Computed values

Task: estimate the HSE result for Li$_3$ICl$_6$ [#2].
Answer: theoretical smallest direct band-gap energy E$_g$,dir 3.36 eV